Simulation summary

With RPBE, we obtain for Sn substituting for Al at the Σ3 (112)[1-10] symmetric tilt grain boundary in CsCl-type RuAl (one solute atom per 0.87 nm²) (remark: not checked against measurements) an impurity segregation energy at the most favourable site with respect to a substitutional lattice site in bulk RuAl (negative = exothermic) of -0.12 eV.
Calculations on Cl substituting for Al at the coincidence interface of RuAl(110) with N-terminated TiN(111) (one solute atom per 1.64 nm², matched at 13:21 surface cells, rotated by 11.3°, TiN strained by 1.7% and -1.2%) with DFT-PBEsol (remark: not checked against measurements; an idealized interface, with no sites tried inside the TiN) yield an impurity segregation energy at the most favourable site with respect to a substitutional lattice site in bulk RuAl (negative = exothermic) of -1.09 eV.